With r2SCAN+rVV10, we obtain for a SiTe(11-20) slab (R3m) an E_surf of 0.47 J/m².
With DFT (r2SCAN), we obtain for a LiTlPbO4(1 1 0) slab (Imma) (remark: may be polar) an E_surf of 0.83 J/m².
Calculations on the (101) surface of Ag2Ga2TeSe3 (C2) with r2SCAN+rVV10 yield an E_surf of 0.47 J/m².
Calculations on an α-CdCrO4(0 1 0) slab (no spin) with r2SCAN+rVV10 yield an E_surf of 0.67 J/m².